Within r2SCAN, monolayer SnGeSeTe adopting the SnS structure, with Ge and Se located above Sn and Te (optimized from a polar starting geometry) (remark: not checked against measurements; another form is lower than the polar one) is found to have an armchair lattice constant of 4.947 Å, a lattice constant along the zigzag (ZZ) axis of 4.091 Å, a thickness from atomic positions (z_max − z_min) of 2.75 Å, an off-center displacement of the metal ions along the armchair axis of 0.590 Å, an in-plane dipole moment per unit area (2D polarization) of 424 pC/m and an electrostatic potential step ΔV (upper minus lower vacuum) of -0.359 V.